| Compound | Case | Theory | Remark | Number of contacts per unit area between film N and electrode Ru atoms [per nm²] | Minimum distance between N in the film and Ru in the electrode [Å] | Average N–Ru contact length (N in the film, Ru in the electrode) [Å] | Number of contacts per unit area between film Sc and electrode Ru atoms [per nm²] | Minimum distance between Sc in the film and Ru in the electrode [Å] | Average Sc–Ru contact length (Sc in the film, Ru in the electrode) [Å] |
|---|---|---|---|---|---|---|---|---|---|
| short-circuited Ru(0001)/wurtzite Al$_{0.67}$Sc$_{0.33}$N(0001)/Ru(0001) capacitor | 8 cation planes thick, ordered alloy with zigzag chains of the rarer cation, hcp Ru strained to fit the film, abrupt single-domain model, with 2/3 N added for each outermost cation at its top interface, polarized away from the top interface, at the interface that the polarization points away from | r²SCAN+rVV10 | not checked against measurements | 25.3 | 1.87 | 2.02 | 10.9 | 3.01 | 3.47 |